formula & symmetry & case & theory & remark & result \\
\hline
monoclinic HfO$_{2}$ & - & substitutional Ca on the Hf site neighboring an O monovacancy, lowest formation energy configuration for each q & HSE06 & not checked against measurements & E$_{f}$(strained) − E$_{f}$(unstrained) for q = -2 at E$_{F}$ = E$_{VBM}$, hydrostatic ΔV/V$_{0}$ = -1.5% 134 meV; E$_{f}$(strained) − E$_{f}$(unstrained) for q = -2 at E$_{F}$ = E$_{VBM}$, hydrostatic ΔV/V$_{0}$ = +1.5% -112 meV; strain-induced shift in formation energy under -2% in-plane biaxial strain on (001), q = -2, E$_{F}$ = E$_{VBM}$ 400 meV; strain-induced shift in formation energy under +2% in-plane biaxial strain on (001), q = -2, E$_{F}$ = E$_{VBM}$ -353 meV; change in defect formation energy at -1% strain under uniaxial stress along [100], charge state -2, Fermi level at the VBM 107 meV; change in defect formation energy at +1% strain under uniaxial stress along [100], charge state -2, Fermi level at the VBM -112 meV \\
alpha-Al2O3 & R-3c & Zn on Al's site next to a vacancy of O, in its lowest form at each charge & HSE06 & the supercell may bias an open shell's anisotropy; not checked against measurements & change in defect formation energy at -1.5% volumetric strain under hydrostatic deformation, charge state 0 79 meV; change in defect formation energy at +1.5% volumetric strain under hydrostatic deformation, charge state 0 -86 meV; formation enthalpy change of the defect in charge state 0 with -2% equibiaxial strain in the (001) plane 149 meV; formation enthalpy change of the defect in charge state 0 with +2% equibiaxial strain in the (001) plane -218 meV; strain-induced shift in formation energy for the lowest-energy defect orientation, uniaxial stress along [100], -1% strain, q = 0 -10 meV; strain-induced shift in formation energy for the lowest-energy defect orientation, uniaxial stress along [100], +1% strain, q = 0 -71 meV \\
4H-SiC & - & substitutional B on the Si site neighboring substitutional Cl on the C site, lowest formation energy configuration for each q & HSE06 & not checked against measurements & E$_{f}$(strained) − E$_{f}$(unstrained) for q = +1 at E$_{F}$ = E$_{VBM}$, hydrostatic ΔV/V$_{0}$ = -1.5% 92 meV; E$_{f}$(strained) − E$_{f}$(unstrained) for q = +1 at E$_{F}$ = E$_{VBM}$, hydrostatic ΔV/V$_{0}$ = +1.5% -94 meV; strain-induced shift in formation energy under -2% in-plane biaxial strain on (001), q = +1, E$_{F}$ = E$_{VBM}$ 345 meV; strain-induced shift in formation energy under +2% in-plane biaxial strain on (001), q = +1, E$_{F}$ = E$_{VBM}$ -243 meV; ΔE$_{form}$ (-1% strain, uniaxial stress ∥ [100], q = +1, E$_{F}$ at VBM, most stable orientation) 87 meV; ΔE$_{form}$ (+1% strain, uniaxial stress ∥ [100], q = +1, E$_{F}$ at VBM, most stable orientation) -56 meV \\
wurtzite ZnO & P63mc & Nb on Zn's site, in its lowest form at each charge & HSE06 & not checked against measurements & E$_{f}$(strained) − E$_{f}$(unstrained) for q = +3 at E$_{F}$ = E$_{VBM}$, hydrostatic ΔV/V$_{0}$ = -1.5% 255 meV; E$_{f}$(strained) − E$_{f}$(unstrained) for q = +3 at E$_{F}$ = E$_{VBM}$, hydrostatic ΔV/V$_{0}$ = +1.5% -255 meV; strain-induced shift in formation energy under -2% in-plane biaxial strain on (001), q = +3, E$_{F}$ = E$_{VBM}$ 521 meV; strain-induced shift in formation energy under +2% in-plane biaxial strain on (001), q = +3, E$_{F}$ = E$_{VBM}$ -556 meV; change in defect formation energy at -1% strain under uniaxial stress along [100], charge state +3, Fermi level at the VBM 126 meV; change in defect formation energy at +1% strain under uniaxial stress along [100], charge state +3, Fermi level at the VBM -29 meV \\
alpha-quartz SiO2 & P3221 & As on Si's site next to C on Si's site, in its lowest form at each charge & HSE06 & not checked against measurements & E$_{f}$(strained) − E$_{f}$(unstrained) for q = +1 at E$_{F}$ = E$_{VBM}$, hydrostatic ΔV/V$_{0}$ = -1.5% -70 meV; E$_{f}$(strained) − E$_{f}$(unstrained) for q = +1 at E$_{F}$ = E$_{VBM}$, hydrostatic ΔV/V$_{0}$ = +1.5% 76 meV; strain-induced shift in formation energy under -2% in-plane biaxial strain on (001), q = +1, E$_{F}$ = E$_{VBM}$ -198 meV; strain-induced shift in formation energy under +2% in-plane biaxial strain on (001), q = +1, E$_{F}$ = E$_{VBM}$ 211 meV; ΔE$_{form}$ (-1% strain, uniaxial stress ∥ [100], q = +1, E$_{F}$ at VBM, most stable orientation) -84 meV; ΔE$_{form}$ (+1% strain, uniaxial stress ∥ [100], q = +1, E$_{F}$ at VBM, most stable orientation) 29 meV \\
diamond-cubic Ge & - & substitutional C impurity neighboring a substitutional S impurity, lowest formation energy configuration for each q & HSE06 & - & E$_{f}$(strained) − E$_{f}$(unstrained) for q = +1 at E$_{F}$ = E$_{VBM}$, hydrostatic ΔV/V$_{0}$ = -1.5% -120 meV; E$_{f}$(strained) − E$_{f}$(unstrained) for q = +1 at E$_{F}$ = E$_{VBM}$, hydrostatic ΔV/V$_{0}$ = +1.5% 111 meV; E$_{f}$(ε) − E$_{f}$(0) for charge state q = +1 with E$_{F}$ at the VBM, biaxial strain ε = -2% in the (001) plane, most favorable orientation -136 meV; E$_{f}$(ε) − E$_{f}$(0) for charge state q = +1 with E$_{F}$ at the VBM, biaxial strain ε = +2% in the (001) plane, most favorable orientation 346 meV; ΔE$_{form}$ (-1% strain, uniaxial stress ∥ [110], q = +1, E$_{F}$ at VBM, most stable orientation) -49 meV; ΔE$_{form}$ (+1% strain, uniaxial stress ∥ [110], q = +1, E$_{F}$ at VBM, most stable orientation) 23 meV \\
zinc-blende GaAs & F-43m, No. 216 & antisite Ga on the As sublattice neighboring substitutional O on the As site, lowest formation energy configuration for each q & HSE06 & - & change in defect formation energy at -1.5% volumetric strain under hydrostatic deformation, charge state 0 -65 meV; change in defect formation energy at +1.5% volumetric strain under hydrostatic deformation, charge state 0 55 meV; ΔE$_{f}$ at -2% biaxial strain in the (001) plane, lowest-energy defect orientation, q = 0 -183 meV; ΔE$_{f}$ at +2% biaxial strain in the (001) plane, lowest-energy defect orientation, q = 0 4 meV; strain-induced shift in formation energy for the lowest-energy defect orientation, uniaxial stress along [110], -1% strain, q = 0 -96 meV; strain-induced shift in formation energy for the lowest-energy defect orientation, uniaxial stress along [110], +1% strain, q = 0 -43 meV \\
diamond cubic Si & - & S-vacancy complex, lowest formation energy configuration for each q & HSE06 & - & E$_{f}$(strained) − E$_{f}$(unstrained) for q = -1 at E$_{F}$ = E$_{VBM}$, hydrostatic ΔV/V$_{0}$ = -1.5% -192 meV; E$_{f}$(strained) − E$_{f}$(unstrained) for q = -1 at E$_{F}$ = E$_{VBM}$, hydrostatic ΔV/V$_{0}$ = +1.5% 161 meV; ΔE$_{form}$ (+1% strain, uniaxial stress ∥ [110], q = -1, E$_{F}$ at VBM, most stable orientation) -29 meV \\